Simulation summary

With ωB97X-D3(BJ), we obtain for the reactant complex of the gas-phase abstraction Ru(cymene)(chd) + CH3 → Ru(cyclo[C(C(CH3)2)CHCHC(CH3)CHCH])(chd) + CH4 (doublet; chd: 1,3-cyclohexadiene, cymene: p-cymene) a S_rel (298 K, 1 bar, separated reactants as zero) of -102.7 J/(mol K), a sum of Hirshfeld charges on the atoms of the first reactant of -0.01 e and an integrated spin density on the atoms of reactant 1 of 0.03.